First-principles data

PBEsol run on Ga6AsP3Sb2 (P1) finished: E_f = -0.26 eV/atom
r2SCAN+D3(BJ) run on monoclinic TeSe11 (C2) finished: E_f = 0.00 eV/atom
PBEsol run on Ta3NbP4 (C2) finished: E_f = -1.04 eV/atom
r2SCAN run on orthorhombic IrNbSi (Pnma) finished: E_f = -0.94 eV/atom
MACE-MPA-0+D3(BJ) (machine-learned potential) run on monoclinic Ga2InN3 (Cm) finished: E_f = -0.38 eV/atom
SevenNet-l3i5 (machine-learned potential) run on rhombohedral NbLiS3 (R3c) finished: E_f = -0.91 eV/atom
MACE-MPA-0 (machine-learned potential) run on chalcopyrite CuGaSe2 (I-42d) finished: E_f = -0.50 eV/atom [experiment: formation enthalpy -316.6 kJ/mol]
r2SCAN+D3(BJ) run on Ga3Al3As3Sb2P (P31m) finished: E_f = -0.41 eV/atom
SevenNet-0+D3(BJ) (machine-learned potential) run on rhombohedral GaTlZnO4 (R3m) finished: E_f = -1.39 eV/atom
PET-MAD-S 1.6 (machine-learned potential) run on trigonal V3Nb2TaN6 (P31m) finished: E_f = -1.01 eV/atom
PET-MAD-S 1.6 (machine-learned potential) run on monoclinic Ba4RbCs3I12 (Pm) finished: E_f = -2.13 eV/atom
MACE-MPA-0 (machine-learned potential) run on lithium niobate-type magnesium titanate finished: E_f = -3.09 eV/atom [experiment: MgTiO3 (geikielite, R-3): formation enthalpy -375.8 kcal/mol]
PET-OMat-S (machine-learned potential) run on Cs2Pt3S4 (Fmmm) finished: E_f = -0.75 eV/atom
PBE run on monoclinic Pd2TeSe3 (P21) finished: E_f = -0.28 eV/atom
PBEsol+D3(BJ) run on orthorhombic Cd2SSe (Pmc21) (remark: doubtful: it includes the strain energy of another functional's geometry) finished: E_f = -0.57 eV/atom
PBEsol run on cubic rhenium monosilicide (P213) finished: E_f = -0.35 eV/atom [experiment: formation enthalpy -52.7 kJ/mol, or -0.273 eV/atom (cubic, 298 K, uncertainty 20.9 kJ/mol)]
PBE run on orthorhombic Ru2TaScSi2 (Pmn21) finished: E_f = -0.76 eV/atom
LDA run on hexagonal TlScS2 (P63/mmc) (remark: doubtful: it includes the strain energy of another functional's geometry) finished: E_f = -1.53 eV/atom
PBEsol run on ZrTiSi4 (F222) finished: E_f = -0.63 eV/atom
PBEsol run on tetragonal rutile vanadium dioxide finished: E_f = -2.46 eV/atom [experiment: formation enthalpy -713 kJ/mol (tetragonal)]
PBEsol run on monoclinic TiNaAgO3 (C2/c) finished: E_f = -1.93 eV/atom
PBEsol run on trigonal Bi2LaLi3 (P-3m1) finished: E_f = -0.77 eV/atom
PBE+D3(BJ) run on HfSnS2Se2 (Pm) finished: E_f = -0.92 eV/atom
AM05 run on monoclinic SnBaS2 (P21/c) (remark: doubtful: it includes the strain energy of another functional's geometry) finished: E_f = -1.37 eV/atom